Simulation summary

bare Si0.5Ge0.5(100), with buckled dimers (p(2×2)), Ru atom (in O3Ru; bonded to 3 O, and to Si and 2 Ge of the surface) of reacted RuO4 (split into ORu (on Ge and Si), 2 × O (on Ge and Si) and O (on Si)), coverage 0.82 per nm²; PBEsol ΔSCF on r2SCAN+rVV10 geometries (remark: its lab check passed, but had no case like this; one random arrangement of the alloy; its calibration, in a metal, may not carry over; other products may be lower; less sure for a transition metal in a compound); binding energy E$_b$ of the ruthenium 3d5/2 level with respect to the vacuum level of the surface without adsorbates (calibrated to one measured line): 284.39 eV
amorphous InGaZnO$_4$ surface model (OH coverage = 6.9 nm⁻²), band of the rock of CH3 bonded to Al (2 modes per cell) at the reacting site before the step O-AlMe(OiPr)* + H2O → O-Al(OH)(OiPr)* + CH4 (earlier: AlMe2(OiPr) monomer binds at O-H and loses Me as CH4), 1.2 nm² per periodic cell; r2SCAN+rVV10 (remark: such values missed their lab check in r2SCAN+rVV10; one small patch, and a learned potential made the glass); intensity-weighted centroid of the harmonic frequencies: 672 cm⁻¹; harmonic frequency with H replaced by D: 548 cm⁻¹
In at the Σ9 (111)/(-1-15)[1-10] asymmetric tilt grain boundary in fcc Cu, one solute atom per 1.00 nm²; r2SCAN meta-GGA (remark: only its sign was checked against measurements); Rice-Wang strengthening energy per solute atom (positive = strengthening, negative = embrittling), solute in its most stable site on either fracture surface: -0.64 eV; areal change in separation energy caused by the solute, for the most favorable site on either fracture surface: -0.10 J m⁻²
amorphous indium gallium oxide with an atomic In:Ga ratio of 3:1, Ga atom (bonded to 5 O at 1.85 to 2.28 Å), quenched structure 6, no defects; HSE06 on r2SCAN geometries (remark: such values missed their lab check; a learned potential made the glass; the sign means little, as η is near 1); ⁷¹Ga quadrupole coupling C_Q (eQV_zz/h): 18.3 MHz